{"formula": "CdZn2Te3", "sg": "Imm2, #44", "case": "(010) facet, 6.6 Å thick layer", "xc": "DFT (LDA)", "VBM depth below vacuum [eV]": 5.47}
{"formula": "MgScPd4Ga2", "sg": "R-3m, #166", "case": "(10-10) facet, 3.8 Å thick layer", "xc": "optPBE-vdW", "electronic DOS in a window of about ±0.2 eV centered on the Fermi energy [states/eV per atom]": 0.466}
{"formula": "InGa3N4", "sg": "I-42m, #121", "case": "(100) facet, 4.6 Å thick layer", "xc": "DFT-HSE06", "VBM depth below vacuum [eV]": 5.22}
{"formula": "In2Sb2S3Te3", "sg": "R3m, #160", "xc": "HSE06+D3(BJ)", "calculated largest gap near E_F [eV]": 0.708, "calculated E_gap (HOMO-LUMO) [eV]": 0.708}
{"formula": "Sb2AsTeSe", "sg": "C2/m", "xc": "DFT (LDA)", "calculated energy band gap [eV]": 0.00}
{"formula": "Sc6Al2CN", "sg": "I4/mmm, #139", "case": "substitutional Zn impurity at the Al site (Zn_Al), 1 out of 6", "xc": "DFT-PBEsol", "energy of substitution [eV]": 0.65}
{"formula": "MnFeAs", "sg": "P-62m, #189", "case": "(10-10) facet, 5.4 Å thick layer", "xc": "HISS", "electronic DOS in a window of about ±0.2 eV centered on the Fermi energy [states/eV per atom]": 0.218, "spin polarization ratio near the Fermi energy [%]": 43.55, "largest single-site spin moment (m_max) [μB]": 4.143}
{"formula": "Ti4NbMo3Fe4", "sg": "P2/m, #10", "xc": "MACE-MPA-0 (machine-learned potential)", "volume [Å3/atom]": 15.0}
{"formula": "In3Ga2P4As", "sg": "Cm, #8", "case": "neutral In on the Ga site (In_Ga) (site 1 of 2), 30-atom cell, chemical potentials of the pure elements", "xc": "AM05", "remark": "doubtful: it includes the strain energy of another functional's geometry", "formation energy [eV]": 0.29}
{"formula": "MgMnF4", "sg": "C2/c, #15", "case": "(110) facet, 9.2 Å thick layer", "xc": "DFT-HSE06", "electron affinity [eV]": 2.00}
{"formula": "ZrRuAl", "sg": "P-62m", "case": "(10-10) surface, 14.7 Å film", "xc": "HSE12s", "electronic DOS in a window of about ±0.2 eV centered on the Fermi energy [states/eV per atom]": 0.526}
{"formula": "HgCd4STe4", "sg": "I-4, #82", "xc": "GAM", "calculated energy band gap [eV]": 0.27}
{"formula": "Ti5PtZn2", "sg": "I4/mmm, #139", "case": "(100) facet, 7.6 Å thick layer", "xc": "DFT-PBEsol", "surface energy per unit area [J/m^2]": 1.97}
{"formula": "CuAg3Hg2Si2Se4Te4", "sg": "C2, #5", "xc": "DFT-PBEsol", "E_form [eV/atom]": -0.14}
{"formula": "Ti3MoC3", "sg": "Cmcm, #63", "case": "(001) facet, 4.3 Å thick layer", "xc": "HSE12s", "remark": "doubtful", "calculated energy band gap [eV]": 0.33}
{"formula": "Pt3Au2Cu4", "sg": "C2/m, #12", "case": "(100) facet, 8.0 Å thick layer", "xc": "DFT (LDA)", "electronic DOS in a window of about ±0.2 eV centered on the Fermi energy [states/eV per atom]": 0.608}
{"formula": "CrPtPdNi", "sg": "F222", "xc": "rMS-RPBEl", "remark": "doubtful", "electronic DOS in a window of about ±0.4 eV centered on the Fermi energy [states/eV per atom]": 0.930, "largest single-site spin moment (m_max) [μB]": 2.829}
{"formula": "Y2C electride", "sg": "R-3m", "case": "neutral O interstitial, 36-atom cell, C-rich", "xc": "DFT (LDA)", "remark": "doubtful: it includes the strain energy of another functional's geometry", "formation energy [eV]": -6.70}
{"formula": "Hf2Mo3Si", "sg": "P6_3/mmc, #194", "case": "neutral Si on the Hf site (Si_Hf), 36-atom cell, chemical potentials of the pure elements", "xc": "PET-OMAD-S (machine-learned potential)", "formation energy [eV]": 1.54}
{"formula": "BaCu4P2", "sg": "C2/m, #12", "xc": "DFT-r2SCAN", "E_form [eV/atom]": -0.49}
{"formula": "Sr3NiAl3Ge2", "sg": "P-62m, #189", "xc": "HISS", "compression modulus [GPa]": 59}
{"formula": "Mg3CdAsSe2I", "sg": "P1, #1", "xc": "DFT (LDA)", "remark": "doubtful: it includes the strain energy of another functional's geometry", "mixing enthalpy with respect to I-4 Cd4AsSe2I and I-4 Mg4AsSe2I [meV atom⁻¹]": -1.623}
{"formula": "HfVO4", "sg": "C2/m, #12", "case": "(100) facet, 18.1 Å thick layer", "xc": "TASK", "largest single-site spin moment (m_max) [μB]": 1.119}
{"formula": "IrNi2Sb6", "sg": "P-31m, #162", "xc": "SCAN", "electronic DOS in a window of about ±0.4 eV centered on the Fermi energy [states/eV per atom]": 0.323}